First-principles data

r2SCAN meta-GGA run on tantalum (Im-3m) (remark: doubtful: it includes the strain energy of another functional's geometry) finished: total energy with respect to the P42/mnm structure = 10.82 meV per atom